DFT results

* OH-terminated α-cristobalite SiO2(101) with 4.9 single Si-OH groups per nm², band of the bend of OH bonded to Si (mixed with the Si-O stretch of OH bonded to Si; motion of the slab's own bonds; one mode per cell) at the reacting site before the step O-H* + Hf(OEt)4 → O-Hf(OEt)3* + EtOH, slab model with a cell area of 1.6 nm²: PBEsol (remark: not checked against measurements) infrared intensity per cell for polarization perpendicular to the surface 11 km/mol